[OFR2] PdCu3N (space group Pm-3m): average DOS within approximately ±0.2 eV of the Fermi level = 0.100 states/eV per atom
[PET-MAD-S 1.6 (machine-learned potential)] GaAl4Sb5 (space group I-4): E_f = -0.26 eV per atom